Computed values

BaPtI6 in R-3 (no spin) was studied in DFT-r2SCAN, where its enthalpy of formation equals -0.86 eV per atom. Within DFT-HSE06, nickel thorium tin fluoride (NiTh2SnF4) in R3m, no. 160 is found to have an enthalpy of formation of -2.81 eV per atom. Within r2SCAN+rVV10, YRu3P4 in Pc is found to have an enthalpy of formation of -0.80 eV per atom. Within r2SCAN+U+rVV10, chromium tungsten fluoride (CrWF7) in P-1, no. 2 is found to have an enthalpy of formation of -2.80 eV per atom. Within DFT-r2SCAN, intermetallic HfTa2W4 in R-3m, no. 166 (no spin) is found to have an enthalpy of formation of -0.03 eV per atom. Within r2SCAN+U+rVV10, Sr4Mn2NCl9 in P-42_1m, no. 113 is found to have an enthalpy of formation of -2.31 eV per atom. Within r2SCAN+rVV10, In2AlAsP2 in P2, no. 3 is found to have an enthalpy of formation of -0.46 eV per atom. Sn5Ge4 in P-3 was studied in DFT-r2SCAN, where its enthalpy of formation equals 0.06 eV per atom. Co5SiP2 in Pbam, no. 55 was studied in r2SCAN+rVV10, where its enthalpy of formation equals -0.26 eV per atom. Within DFT-r2SCAN, Ba3Nb2O8 in C2/c is found to have an enthalpy of formation of -3.17 eV per atom. Within r2SCAN+rVV10, Bi2CrSbS6 in P2_1/m, no. 11 is found to have an enthalpy of formation of -0.55 eV per atom. Heusler Cu2HfAl was studied in DFT-r2SCAN, where its enthalpy of formation equals -0.36 eV per atom. Within r2SCAN+rVV10, Cu2TiO3(SeO3) in P-1, no. 2 is found to have an enthalpy of formation of -1.54 eV per atom. CuTaF6 in R-3 was studied in r2SCAN+U, where its enthalpy of formation equals -2.96 eV per atom. Within DFT-r2SCAN, Pd6SnGeSb in P-6, no. 174 is found to have an enthalpy of formation of -0.52 eV per atom. Sr3Pm3TlSnN2 in R-3m, no. 166 was studied in r2SCAN+rVV10, where its enthalpy of formation equals -1.00 eV per atom. Within DFT-r2SCAN, lanthanum scandium oxide (LaSc3O6) in Pc, no. 7 is found to have an enthalpy of formation of -3.79 eV per atom. Within DFT-r2SCAN, actinium iron germanide (AcFe2Ge2) in C2/m, no. 12 is found to have an enthalpy of formation of -0.27 eV per atom. Within DFT-r2SCAN, FeB-type hafnium monoboride in Pnma, no. 62 is found to have an enthalpy of formation of -0.79 eV per atom. In the lab, HfB (phase not stated) shows a formation enthalpy of -47 kcal/mol (298 K). iron niobium telluride (FeNb4Te4) in Ibam, no. 72 was studied in r2SCAN+rVV10, where its enthalpy of formation equals -0.46 eV per atom. Within r2SCAN+rVV10, ruthenium tantalum oxide (RuTa2O7) in Pmmm, no. 47 is found to have an enthalpy of formation of -2.39 eV per atom. manganese iron fluoride (Mn4Fe4F25) in P1, no. 1 was studied in r2SCAN+U, where its enthalpy of formation equals -2.59 eV per atom. Within r2SCAN+U, lithium manganese titanium oxide (Li8Mn3Ti4O15) in Cm, no. 8 is found to have an enthalpy of formation of -2.65 eV per atom. Within r2SCAN+U, indium molybdenum oxide (In2MoO5) in P2_1/c, no. 14 is found to have an enthalpy of formation of -1.91 eV per atom.